{"compound": "Ga3NbRh4", "space_group": "No. 51", "method": "DFT-r2SCAN", "4d orbital population per Nb atom (occupied states)": 4.0, "niobium 4d band centre (filled states only, Fermi level at zero) [eV]": -3.68, "4d orbital population per Rh atom (occupied states)": 8.3, "rhodium 4d band centre (filled states only, Fermi level at zero) [eV]": -3.19, "4s orbital population per Ga atom (occupied states)": 1.0, "gallium 4s band centre (filled states only, Fermi level at zero) [eV]": -7.90}
{"compound": "Li2BaSiS4", "space_group": "I-42m", "method": "DFT-r2SCAN", "mean Li Bader volume [Å³]": 4.0, "mean Ba Bader volume [Å³]": 26.2, "mean Si Bader volume [Å³]": 5.6, "mean S Bader volume [Å³]": 34.1}
{"compound": "K2UO4", "space_group": "Pbam", "method": "r²SCAN shifted to the HSE06 gap", "direct absorption onset at α = 1 μm⁻¹ [eV]": 4.09, "calculated blueshift of the absorption onset from the bandgap [eV]": 0.10, "direct absorption onset at α = 10 μm⁻¹ [eV]": 4.78, "absorption coefficient at 589 nm from direct transitions [per μm]": 0.00, "limiting efficiency of a 0.5-micrometre-thick solar cell based on the direct absorption spectrum [%]": 0.0}
{"compound": "Ag4Cu2Y3", "space_group": "No. 12", "method": "DFT-r2SCAN", "Vzz(Cu) [×10²¹ V/m²]": 5.86, "Cu-site field-gradient asymmetry parameter": 0.24, "abs(CQ) for Cu [MHz]": 31.2, "highest zero-field quadrupole resonance frequency of the Cu nuclei [MHz]": 15.7}
{"compound": "Hf4Fe3Cu", "space_group": "P4/mmm", "method": "DFT-r2SCAN", "real relative permittivity (n² − k²) at 633 nm": 5.5, "imaginary permittivity ε″ at 633 nm": 17}
{"compound": "Pd2RhTe4", "space_group": "C2/m", "method": "DFT-r2SCAN", "interband ε2 at 3 eV": 9.4, "interband ε2 at 5 eV": 5.9}
{"compound": "Al9SrY2", "space_group": "No. 166", "method": "DFT-r2SCAN", "real relative permittivity (n² − k²) at 633 nm": -12, "imaginary permittivity ε″ at 633 nm": 27}
{"compound": "As3Fe4O21", "space_group": "No. 35", "method": "r²SCAN+U", "closest O–O contact distance [Å]": 1.20, "distance between the nearest arsenic and oxygen atoms [Å]": 1.67, "distance between the nearest iron and oxygen atoms [Å]": 1.85}
{"compound": "KNiCl3", "space_group": "P63/mmc", "method": "r²SCAN+U", "electron DOS effective mass [m₀]": 13, "effective density of states in the conduction band at 300 K [cm⁻³]": 1.2e+21, "energy offset of the next same-spin conduction band [eV]": 0.00, "mh* [m₀]": 3.6, "DOS effective mass m*_DOS (holes) [m₀]": 5.8, "valence-band effective DOS at 300 K [cm⁻³]": 3.5e+20}
{"compound": "double perovskite Ba2HoO6Sb", "method": "DFT-r2SCAN", "E_f [eV/atom]": -2.98}
{"compound": "InSiY4", "space_group": "No. 11", "method": "DFT-r2SCAN", "distance between the nearest yttrium and silicon atoms [Å]": 2.86, "distance between the nearest yttrium and indium atoms [Å]": 3.10}
{"compound": "C4H9NO3", "space_group": "No. 19", "method": "r²SCAN+rVV10", "electron DOS effective mass [m₀]": 16, "effective density of states in the conduction band at 300 K [cm⁻³]": 1.7e+21, "energy offset of the second conduction band from the first [eV]": 0.00, "mh* [m₀]": 10, "DOS effective mass m*_DOS (holes) [m₀]": 19, "valence-band effective DOS at 300 K [cm⁻³]": 2.1e+21}
{"compound": "C8H7BrO", "space_group": "No. 9", "method": "r²SCAN+rVV10", "4p orbital population per Br atom (occupied states)": 5.0, "VBM-referenced center of mass of the occupied Br 4p partial DOS [eV]": -1.89}
{"compound": "AsGaGeSe", "space_group": "No. 156", "method": "r²SCAN + spin-orbit coupling", "energy separation of the spin-split valence bands [meV]": 41, "α (VB spin splitting) [eV Å]": 0.48, "spin-splitting energy ΔE (CB) [meV]": 0.00, "linear spin-splitting coefficient of the conduction band [eV Å]": 0.08}
{"compound": "AcAlO6Te", "space_group": "No. 163", "method": "DFT-r2SCAN", "formation energy relative to the convex hull [meV atom⁻¹]": 0.0, "cohesive energy per atom [eV/atom]": 5.54, "crystallographic density Dx [g/cm³]": 6.50, "energy of formation including the spin-orbit interaction [eV/atom]": -2.593}
{"compound": "Ba3Ga4O9", "space_group": "No. 2", "method": "DFT-r2SCAN", "electron DOS effective mass [m₀]": 0.39, "effective density of states in the conduction band at 300 K [cm⁻³]": 6.1e+18, "energy offset of the second conduction band from the first [eV]": 1.55, "mh* [m₀]": 11, "DOS effective mass m*_DOS (holes) [m₀]": 10, "valence-band effective DOS at 300 K [cm⁻³]": 8e+20}